r2SCAN run on cubic Be4O7Te in F-43m finished: shear modulus = 122 GPa, Young's modulus of elasticity = 305 GPa
r²SCAN+rVV10 run on triclinic HgO8SmW2 in P-1 finished: shear modulus = 26 GPa, Young's modulus of elasticity = 66 GPa
r2SCAN run on cubic AlCaO6SrV in F-43m finished: shear modulus = 123 GPa, Young's modulus of elasticity = 304 GPa
r2SCAN run on orthorhombic CaNa2Pd2 in Pnma finished: shear modulus = 12 GPa, Young's modulus of elasticity = 31 GPa
r2SCAN run on rhombohedral As3B3SeZn in R3m finished: shear modulus = 79 GPa, Young's modulus of elasticity = 191 GPa
r2SCAN run on tetragonal C4Cs2K2PdPt in P41212 finished: shear modulus = 14 GPa, Young's modulus of elasticity = 38 GPa
r2SCAN run on orthorhombic B3O12PaTa2 in Fddd finished: shear modulus = 132 GPa, Young's modulus of elasticity = 340 GPa
r2SCAN run on tetragonal ordered Ba0.5Sr0.5F2 in P4/mmm finished: shear modulus = 30 GPa, Young's modulus of elasticity = 78 GPa
r²SCAN+U run on hexagonal O9Ti2Zr7 in P-62m finished: shear modulus = 126 GPa, Young's modulus of elasticity = 317 GPa
r2SCAN run on hexagonal NaTaTe2 in P63/mmc finished: shear modulus = 33 GPa, Young's modulus of elasticity = 82 GPa
PBEsol run on orthorhombic GeTi in Pnma finished: shear modulus = 80 GPa, Young's modulus of elasticity = 202 GPa
r²SCAN+D4 run on ZrTe2 in R-3m finished: shear modulus = 11 GPa, Young's modulus of elasticity = 29 GPa
r2SCAN run on trigonal Bi2Er9Ge3O42Pt2SmSn7 in P-3m1 finished: shear modulus = 105 GPa, Young's modulus of elasticity = 268 GPa
PBEsol run on tetragonal BiSbTh in I4/mmm finished: shear modulus = 34 GPa, Young's modulus of elasticity = 89 GPa
r2SCAN run on trigonal GeLaO6Sb in P312 finished: shear modulus = 64 GPa, Young's modulus of elasticity = 169 GPa
r2SCAN run on monoclinic CuF4Li in P21/c finished: shear modulus = 41 GPa, Young's modulus of elasticity = 102 GPa